formula & space group & method & magnetic moment [μB/atom] \\
\hline
CsCuFe$_{2}$SSe$_{3}$ & Pc & r2SCAN & 0.00 \\
Ba$_{2}$Ru$_{2}$Sb$_{4}$Zn & Pm & r2SCAN & 0.00 \\
La$_{2}$MoO$_{6}$ & P$\bar{3}$c1 & r2SCAN & 0.00 \\
Ba2TiO4 & I4/mmm & r2SCAN & 0.00 \\